{"compound": "HfO2", "space_group": "Pca21", "system": "Ti on Hf's site next to interstitial O, charge +2, at a 3-fold site of O, C1 symmetry", "method": "HSE06 at r2SCAN's lattice", "smallest bond length r(O–O) in the defect center [Å]": 1.427, "2nd-shortest O-O bond length at the defect [Å]": 1.443}
{"compound": "OH-terminated α-cristobalite SiO₂(101) bearing 4.9 single Si–OH groups per square nanometer", "system": "O atom (in C9H17N2O3Zr; bonded to O and C; accepting an H bond from O) of the adsorbed product of the step O-Zr(C5H5)(NMe2)2* + O3 → O-Zr(C5H5)(NMe2)(NMeCH2-OOOH)* (earlier: ZrCp(NMe2)3 binds at O-H and loses NMe2 as HNMe2), coverage 0.61 × 10¹⁴ cm⁻²", "method": "r2SCAN+rVV10", "remark": "the product may have lower forms", "r(O-O) [Å]": 1.43, "r(O-C) [Å]": 1.47, "H···acceptor distance of the hydrogen bond accepted from O [Å]": 1.89, "vertical distance above the highest heavy atom of the adsorbate-free surface [Å]": 1.6}
{"compound": "A-type La₂O₃", "system": "O–Zr defect pair (Oᵢ–Zr_La), charge state +2, 6-fold coordinated O site, C1 symmetry", "method": "r2SCAN", "d(O–O) at the defect [Å]": 1.371, "total spin magnetic moment [μB]": 1}
{"compound": "monoclinic ZrO₂", "system": "O–Ge defect pair (Oᵢ–Ge_Zr), q = +1, point group C1", "method": "PBEsol at r2SCAN's lattice", "d(O–O) at the defect [Å]": 1.348}